First-principles data

Q: What does DFT (PBEsol) give for C-substituted Pca2₁ ZrO₂, 6.25% of cation sites (0 GPa, Zr₃₀C₂O₆₄ quasirandom supercell, single configuration) (remark: not checked against measurements)?
A: The average high-frequency dielectric constant ε_∞ is 5.33.

Task: estimate the DFT-LDA result for rock salt Ga0.75Sc0.25N with La on 2.08% of the cation sites (stress-free, one quasi-random Ga35Sc12LaN48 cell) (remark: the same calculation in HSE06 missed its lab check).
Answer: calculated VBM–CBM gap (counting any defect levels) 1.14 eV